First-principles data

[DFT-PBEsol] tetragonal Bi2O2Se (I4/mmm), Ru-on-Bi substitution (RuBi), 1 of 18 replaced (remark: doubtful: the run may have ended in a false, metastable or unconverged electronic or spin state): total spin moment ms of the cell = 0.926 μ_B, maximum local spin moment = 0.590 μ_B
[r2SCAN+rVV10] Cr2FeGaN (P4/mmm), neutral Ga-on-Cr antisite, 30-atom cell (remark: doubtful): total spin moment ms of the cell = 38.33 μ_B, maximum local spin moment = 2.621 μ_B
[DFT-r2SCAN] ilmenite-type CdSnO3, vanadium-on-Sn substitution, 1 of 8 replaced: total spin moment ms of the cell = 0.998 μ_B, maximum local spin moment = 0.842 μ_B
[PBEsol+U] monoclinic CaCoAsO4F (C2/c), neutral Ca-on-Co antisite defect (CaCo), 32-atom supercell: total spin moment ms of the cell = 9 μ_B, maximum local spin moment = 2.750 μ_B